First-principles data

HgGaS2 in I4/mcm, tetragonal was studied in PET-OMAD-S (machine-learned potential), where its GH equals 21.26 GPa, its VRH Young's modulus equals 54.60 GPa, its stiffness matrix element C11 equals 74.88 GPa, its stiffness matrix element C12 equals 38.39 GPa, its stiffness matrix element C13 equals 12.10 GPa and its stiffness matrix element C33 equals 105.0 GPa.
TiTaC in I41md, tetragonal was studied in SevenNet-l3i5 (machine-learned potential), where its GH equals 62.71 GPa, its VRH Young's modulus equals 167.1 GPa, its stiffness matrix element C11 equals 254.9 GPa, its stiffness matrix element C12 equals 110.5 GPa, its stiffness matrix element C13 equals 131.7 GPa and its stiffness matrix element C33 equals 234.4 GPa.
Within SevenNet-0 (machine-learned potential), Pd5PtSn2 in I4/mmm, tetragonal is found to have a GH of 36.11 GPa, a VRH Young's modulus of 100.4 GPa, a highest Γ-point phonon frequency of the simulation cell of 175.5 cm⁻¹, an E_mix (ref. Pt3Sn and Pd3Sn, both Pm-3m) of -8.354 meV/atom, a νH of 0.390 and a polycrystalline P-wave velocity of 4.077 km s⁻¹.
Within PET-OMAD-S+D3(BJ) (machine-learned potential), ScInCl4Br2 in C2, monoclinic is found to have a GH of 9.39 GPa, a VRH Young's modulus of 23.99 GPa, a highest Γ-point phonon frequency of the simulation cell of 315.9 cm⁻¹, an E_mix (ref. ScCl2Br and InCl2Br, both C2/m) of 12.03 meV/atom and a νH of 0.277.
Within PBEsol, CdHg4Se5 in Imm2, orthorhombic is found to have a GH of 14.48 GPa, a VRH Young's modulus of 39.72 GPa, a νH of 0.372, a polycrystalline P-wave velocity of 3.058 km s⁻¹, a shear sound speed (polycrystalline) of 1.383 km s⁻¹ and a Debye temperature ΘD from the average sound velocity of 151.6 K.
Within MACE-MPA-0 (machine-learned potential), HfPS in P4/nmm, tetragonal is found to have a GH of 46.38 GPa, a VRH Young's modulus of 120.7 GPa, a stiffness matrix element C11 of 163.4 GPa, a stiffness matrix element C12 of 88.67 GPa, a stiffness matrix element C13 of 72.45 GPa and a stiffness matrix element C33 of 127.1 GPa.
GaAl4P2N3 in C2 was studied in SevenNet-l3i5 (machine-learned potential), where its GH equals 48.03 GPa, its VRH Young's modulus equals 124.9 GPa, its highest Γ-point phonon frequency of the simulation cell equals 562.3 cm⁻¹, its E_mix (ref. GaAl4P5 and GaAl4N5, both I-4) equals 211.8 meV/atom, its νH equals 0.300 and its Vickers hardness predicted by an empirical model equals 7.253 GPa.
Within MACE-MPA-0 (machine-learned potential), CaMgZn2Al2 in P-3m1, trigonal is found to have a GH of 28.01 GPa, a VRH Young's modulus of 70.07 GPa, a stiffness matrix element C11 of 107.7 GPa, a stiffness matrix element C12 of 34.10 GPa, a stiffness matrix element C13 of 23.90 GPa and a stiffness matrix element C33 of 61.26 GPa.
Within PBEsol, rock-salt LaAs is found to have a GH of 41.56 GPa, a VRH Young's modulus of 104.4 GPa, a stiffness matrix element C11 of 168.0 GPa, a stiffness matrix element C12 of 23.00 GPa, a stiffness matrix element C44 of 28.13 GPa and a highest Γ-point phonon frequency of the simulation cell of 153.6 cm⁻¹.
Cd3HgSeS2Te in Cm, monoclinic was studied in Stillinger-Weber (force field), where its GH equals 28.22 GPa, its VRH Young's modulus equals 72.06 GPa, its highest Γ-point phonon frequency of the simulation cell equals 357.4 cm⁻¹, its E_mix (ref. Cd3HgSe3Te and Cd3HgS3Te, both Cm) equals 2.411 meV/atom, its νH equals 0.277 and its polycrystalline P-wave velocity equals 3.882 km s⁻¹.
Within PBEsol, NiAs-type BaO is found to have a GH of 30.08 GPa, a VRH Young's modulus of 79.79 GPa, a stiffness matrix element C11 of 115.4 GPa, a stiffness matrix element C12 of 67.46 GPa and a stiffness matrix element C13 of 38.17 GPa. When BaO (Fm-3m) is measured, the shear modulus is 36.7 GPa.
Ba2HfMnO6 in Fm-3m, cubic was studied in PBEsol (remark: not the ground state), where its GH equals 111.9 GPa, its VRH Young's modulus equals 277.2 GPa, its stiffness matrix element C11 equals 331.3 GPa, its stiffness matrix element C12 equals 99.55 GPa, its stiffness matrix element C44 equals 109.3 GPa and its largest local spin magnetic moment μ_spin equals 2.479 μ_B.